Computed values

transition-state theory on r2SCAN+rVV10 with PBEsol's prefactor run on a single Mn adatom at an A step (with a square microfacet) of Pt(111) (remark: this method missed its lab check on barriers; the slab's magnetism may be an artefact) finished: k_terrace per path for hopping (T = 25 °C) = 4.5e+09 s⁻¹, k_terrace per path for hopping (T = 100 °C) = 1.6e+10 s⁻¹, k_terrace per path for hopping (T = 250 °C) = 6.8e+10 s⁻¹
r2SCAN run on V_Al near the Si3N4/Al0.25Ga0.75N interface on the polar faces of Al0.25Ga0.75N, 1.4 Å into the Al0.25Ga0.75N from interface 2 (N-face (000-1) Al0.25Ga0.75N against Si3N4), site bonded to 4 N (remark: one site in one model; a metastable level in HSE06; includes a wider rearrangement of the stack; not converged with the cell's size; the same calculation in HSE06 missed its lab check) finished: (+1/-2) charge transition level above the VBM of Al0.25Ga0.75N = 1.28 eV